First-principles data

PET-MAD-S 1.6 (machine-learned potential) gives Cs2TiSe3 (space group Cmcm) (-1% biaxial strain in the (010) plane) an energy difference ΔE with respect to the unstrained lattice of 0.971 meV/atom and a ⟨σ∥⟩ (tension positive) of -0.448 GPa.